Computed values

At the HISS level, the (100) surface of Ba4SbTe2Br (I4/mmm) (6.9 Å film) shows an electron affinity χ of 2.08 eV. At the MS-B86bl level, In₅P₄Sb(010) surface (Cm) (film thickness 8.5 Å) shows an electron affinity χ of 3.62 eV.